Calculated properties

DFT-r2SCAN gives Al₃Au₂HfRhZr₂ in Amm2, no. 38 a density of states at the Fermi level of 0.42 per eV per atom. DFT-r2SCAN predicts that Al₂NbRh₃ in P4/mmm, no. 123 has a density of states at the Fermi level of 0.31 per eV per atom. DFT-r2SCAN gives Ag₂ScSe₆Sn₃ in C2/m, no. 12 a density of states at the Fermi level of 0.22 per eV per atom. DFT-r2SCAN gives AgAu₂Mg₃ in P3̄m1, no. 164 a density of states at the Fermi level of 0.26 per eV per atom. DFT-r2SCAN predicts that AlMn₈Zr₃ in P3m1, no. 156 has a density of states at the Fermi level of 0.66 per eV per atom. r2SCAN+rVV10 predicts that Bi₃SnSr₃ in Pnma, no. 62 has a density of states at the Fermi level of 0.11 per eV per atom. DFT-r2SCAN gives GaLa₂Zn₃ in Fmmm, no. 69 a density of states at the Fermi level of 0.67 per eV per atom. DFT-r2SCAN gives CuVZn₆ in Amm2, no. 38 a density of states at the Fermi level of 0.27 per eV per atom. DFT-r2SCAN gives CdCu₂Zr in Fm3̄m, no. 225 a density of states at the Fermi level of 0.33 per eV per atom. DFT-r2SCAN gives Au5In4Ga in P1 a density of states at the Fermi level of 0.33 per eV per atom. DFT-r2SCAN gives TiVC in I-42d a density of states at the Fermi level of 0.44 per eV per atom. r2SCAN+rVV10 predicts that SrAg2Sb2 in I4/mmm has a density of states at the Fermi level of 0.43 per eV per atom.